Simulation summary

Ba4Fe3MoO12 (P4/mmm, No. 123) | r²SCAN+U | atomic volume 13 Å³/atom